PBE0-D3(BJ)//ωB97X-D3(BJ) run on the gas-phase dissociative electron attachment e⁻ + TiCl(OMe)2 → TiCl(OMe) + OCH3⁻ (remark: not checked against measurements) finished: minimum energy thermochemically required for the reaction at 0 K = 3.05 eV
harmonic transition-state theory on optB88-vdW//rev-vdW-DF2 run on formation of Al(CH₃CH(CH₂)CH₃)(Cp)* and CH₃CH(CH₂)CH₃* from Al(CH₃CH(CH₂)CH₃)2(Cp)* on Al₃Sc(111) terminated by both Al and Sc atoms (remark: the same calculation in rev-vdW-DF2 missed its lab check on barriers) finished: log10 k_fwd (s⁻¹) at 200 °C = 6.9, log10 k_fwd (s⁻¹) at 300 °C = 7.9, log10 k_fwd (s⁻¹) at 400 °C = 8.6, log10 of the reverse rate constant in s⁻¹ at 300 °C, per site at unit coverages = 6.4, log10 of the reactive sticking coefficient at 300 °C = 0.0
HISS run on Si, chlorine interstitial (Clᵢ), spin state with total moment 0 μB for defect charge +1 and 1 μB for defect charge 0 (remark: depends on the cell's size; from an extrapolated curve; such barriers missed their lab check, and real ones can be far lower) finished: classical barrier for electron capture at charge state +1 (configuration-coordinate diagram) = 0.02 eV
r²SCAN run on amorphous InGaZnO_x (In/Ga/Zn molar ratio 2/1/1), O atom (bonded to 1 In and 2 Ga; 3.35 Å from the defect) at an O vacancy (charge +2; the missing O was bonded to 1 In, 1 Ga and 2 Zn; nearest metals Zn at 1.9 Å, Ga at 2.0 Å, In at 2.0 Å, Zn at 2.7 Å and Zn at 3.7 Å) (remark: not checked against measurements; a learned potential made the glass; includes a lasting rearrangement of the glass; without the cell's charged background, about 0.2 eV higher per unit of positive charge; with the core hole its sign may differ) finished: initial-state ΔBE(O 1s) vs. the O mean in the defect-free film = 0.17 eV, defect-induced initial-state shift in the O 1s binding energy of the same atom = -0.06 eV
scalar-relativistic Hartree-Fock run on an isolated pair of neutral N and Rh atoms, lowest electronic state found, head-on collision, by centre-of-mass energy (remark: not checked against measurements) finished: distance of closest approach at 3000 eV = 0.2774 Å
r2SCAN+rVV10 run on HfCp(NMe2)3 adsorbed on bare monoclinic ZrO2(-111), undissociated, 0.75 molecules/nm² (remark: not checked against measurements) finished: adsorbate binding energy Eb (more negative = stronger binding) = -2.69 eV
PBE0-D3(BJ)//ωB97X-D3(BJ) run on gaseous Ta(NH2)4⁻, singlet, anion of: tetraamidotantalum (remark: the ion is at best metastable) finished: E(triplet) − E(singlet) = 0.27 eV
r2SCAN-D4//ωB97X-D3(BJ) run on Cl⁺ fragment ion production via e⁻ + Al(CF₃)Cl → Al(CF₃) + Cl⁺ + 2e⁻ in the gas phase (remark: not checked against measurements) finished: minimum energy thermochemically required for the reaction at 0 K = 16.80 eV
r2SCAN on HSE06 geometries run on GaN, lithium-for-gallium substitution (Li_Ga), charge 0, spin 1, about Cs symmetry, nucleus: Ga with 4 N at 1.91 to 1.96 Å, 3.84 Å from the atom with the most spin, mean of 2 alike finished: ⁶⁹Ga quadrupole coupling constant = -12.0 MHz, net unpaired spin inside the atomic Voronoi polyhedron = 0.001 electrons
transition-state theory on optB88-vdW//r2SCAN+rVV10 run on bare W(110) surface, reaction [CHO2]* + HfCp(NMe2)3 → NMe2* + [CHO2]Hf(C5H5)(NMe2)2* (HfCp(NMe2)3 = (cyclopentadienyl)tris(dimethylamido)hafnium) at a full inhibitor layer of HCOOH (bound by HCOOH → CHO2* + ½ H2; 7.4 per nm²), A = 1.48 nm², P = 10 Pa (remark: not checked against measurements; from a constrained structure, not a true saddle; with estimated vibrations) finished: log k (base 10, k in s⁻¹) for the surface reaction from the adsorbed state at 250 °C = -36.5
optB88-vdW//rev-vdW-DF2 run on SiHCH₃/Co(0001) (remark: the same calculation in rev-vdW-DF2 missed its lab check) finished: formation energy taking CH₄(g), SiH₄(g) and H₂(g) as reference states = -1.11 eV
binary-encounter-Bethe (BEB) theory on Hartree-Fock orbitals with an ωB97M-V threshold run on gaseous InMe3(SMe2), name: (dimethyl sulfide)trimethylindium (remark: not checked against measurements) finished: maximum total electron-impact ionization cross section = 22.9 Å², electron impact energy at maximum σ_ion = 72 eV